Calculated properties

- AlBrCl2/D0_23-ZrAl3(110) (Al-terminated): detailed balance with unit sticking on optB88-vdW//rev-vdW-DF2 (remark: the same calculation in rev-vdW-DF2 missed its lab check on binding energies) common logarithm of the desorption rate coefficient k_des in s⁻¹ at 200 °C -6.1, common logarithm of the desorption rate coefficient k_des in s⁻¹ at 300 °C -2.1, common logarithm of the desorption rate coefficient k_des in s⁻¹ at 400 °C 0.7
- Al(N(CH3)2)2(Me-amd) adsorbed on Al-terminated θ-CuAl2(001), Me-amd: N,N'-dimethylacetamidinate: detailed balance with unit sticking on r²SCAN+rVV10//rev-vdW-DF2 (remark: the same calculation in rev-vdW-DF2 missed its lab check on binding energies) common logarithm of the desorption rate coefficient k_des in s⁻¹ at 300 °C -1.0, common logarithm of the desorption rate coefficient k_des in s⁻¹ at 400 °C 2.6
- adsorbed Ni(CH2CHCH2)2 on Al-terminated NiAl(100): detailed balance with unit sticking on optB88-vdW//rev-vdW-DF2 (remark: the same calculation in rev-vdW-DF2 missed its lab check on binding energies) common logarithm of the desorption rate coefficient k_des in s⁻¹ at 200 °C -21.1, common logarithm of the desorption rate coefficient k_des in s⁻¹ at 300 °C -14.1, common logarithm of the desorption rate coefficient k_des in s⁻¹ at 400 °C -9.3